Calculated properties

the second transition state in the aqueous cleavage of the Si-H bond of SiH2(GeH3)-H (a cluster model of SiGe) by F⁻ with NH4⁺, 3 further explicit waters, etchant at 1 mol/L, its parts already together, associative path; at this point: Si-H breaks and H transfer | B3LYP-D4/C-PCM | length of the Si–H bond to the leaving group 1.920 Å | imaginary frequency magnitude 629 cm-1